First-principles data

Ru(cyclo[CH2CHCHCHCHCH]) adsorbed on Ru(10-11) by rev-vdW-DF2 → nearest-neighbour distance from adsorbate Ru to surface Ru 2.30 angstrom, nearest surface Ru distance from adsorbate C 2.16 angstrom, r_max(C–C), adsorbate-internal bonds 1.53 angstrom, Ru–C bond length in the adsorbate 2.13 angstrom